HSE06-D3(BJ)//r2SCAN+rVV10 gives the reaction P(SiH3)3(g) + Cl* → P(SiH3)2* + SiH3Cl(g) (exchange with a surface group; the two bonds swap partners) at a surface Si atom on Cl-saturated Si(001)-(2×1) surface (lateral cell size 2.36 nm²) (remark: its k-points omit Γ, so the gap may be too wide) a theoretical electronic gap of the thin slab model with its surface states prior to the reaction step of 2.28 eV, a highest occupied level of the slab relative to the vacuum level before the reaction of -6.70 eV, a lowest unoccupied energy level of the starting slab with respect to vacuum of -4.42 eV, a theoretical thin-slab Eg including surface states after reaction and desorption of any gaseous byproduct of 2.27 eV, a vacuum-referenced highest occupied level of the reacted slab once any volatile product has desorbed of -6.52 eV and a vacuum-referenced LUMO level of the slab after the step and desorption of any gaseous product of -4.25 eV.